{"formula": "CaSn2Br6", "sg": "C2/m", "case": "sheet, 2 layers", "xc": "LDA", "electron affinity (EA) [eV]": 4.2}
{"formula": "Ga2Al2N3P", "sg": "R3m, no. 160", "xc": "PET-OMat-S (machine-learned potential)", "Voigt–Reuss–Hill shear modulus [GPa]": 75.40, "Hill-averaged Young's modulus [GPa]": 190.9, "stiffness matrix element C11 [GPa]": 242.4, "stiffness matrix element C12 [GPa]": 76.66, "stiffness matrix element C13 [GPa]": 71.80, "stiffness matrix element C33 [GPa]": 302.7}
{"formula": "K5H3F2", "sg": "C2/m, no. 12", "case": "(010) facet, 3.8 Å thick", "xc": "PBEsol+D3", "E_surf [J m-2]": 0.4}
{"formula": "TiNb3C2N2", "sg": "R3m", "case": "neutral H interstitial, 32-atom cell, from the pure elements", "xc": "HSE06", "remark": "doubtful: it includes the strain energy of another functional's geometry", "E_form [eV]": 1.7}
{"formula": "HgZn3S4", "sg": "P3m1, no. 156", "case": "(11-20) facet, 9.6 Å thick", "xc": "HISS", "calculated band-gap energy [eV]": 3.1}
{"formula": "Ca3Ag2Zn", "sg": "Cmmm, no. 65", "xc": "r2SCAN", "D(E) averaged from about 0.2 eV below to about 0.2 eV above EF [states/eV per atom]": 0.752}
{"formula": "HfPtSi", "sg": "Pnma", "case": "Fe substituting for Si, 1 in 8", "xc": "AM05", "remark": "doubtful: it includes the strain energy of another functional's geometry", "substitution energy [eV]": 2.6}
{"formula": "PbBi3Fe3TiO12", "sg": "P1, no. 1", "case": "neutral vacant oxygen site (Va_O) (site 10 of 12), supercell size: 40 atoms", "xc": "HSE06", "remark": "not the ground state", "calculated energy gap between occupied and unoccupied states [eV]": 0.269, "total magnetic moment per cell [μ_B]": 28, "largest single-site spin moment (m_max) [μ_B]": 3.986}
{"formula": "Ru4Ir5", "sg": "I4/mmm, no. 139", "case": "(100) facet, 8.1 Å thick", "xc": "PBEsol", "E_surf [J m-2]": 3.5}
{"formula": "ThAsS", "sg": "P4/nmm, no. 129", "case": "(100) facet, 9.9 Å thick", "xc": "TM", "D(E) averaged from about 0.2 eV below to about 0.2 eV above EF [states/eV per atom]": 0.461}
{"formula": "W2Al5", "sg": "P4/mbm, no. 127", "case": "(100) facet, 18.2 Å thick", "xc": "PBEsol", "D(E) averaged from about 0.2 eV below to about 0.2 eV above EF [states/eV per atom]": 0.502}
{"formula": "YScIn2N4", "sg": "P21/m", "case": "(010) surface, 5.0 Å film", "xc": "HSE06", "electron affinity (EA) [eV]": 2.9}
{"formula": "Zn8Se3Te5", "sg": "P3m1, no. 156", "case": "antimony-on-selenium substitution (Sb_Se) (site 3 of 3), 1 of 9 replaced", "xc": "PBEsol", "remark": "doubtful: the k-mesh, or the interpolation on it, may be too coarse", "⟨d⟩ from the doped site to its 4 NNs [Å]": 2.555}
{"formula": "Sr6AuN", "sg": "C2/m", "xc": "r2SCAN", "lattice parameter a [Å]": 7.332, "unit-cell parameter b [Å]": 12.67, "unit-cell edge length c [Å]": 7.161}
{"formula": "InGeI3", "sg": "Cmcm, no. 63", "case": "neutral vacant indium site (Va_In), supercell size: 30 atoms", "xc": "r2SCAN", "calculated max. energy gap near EF [eV]": 1.767, "calculated energy gap between occupied and unoccupied states [eV]": 0.000}
{"formula": "SrHg2In2", "sg": "I4/mmm, no. 139", "case": "(100) facet, 9.1 Å thick", "xc": "PBEsol", "remark": "doubtful", "D(E) averaged from about 0.2 eV below to about 0.2 eV above EF [states/eV per atom]": 0.529}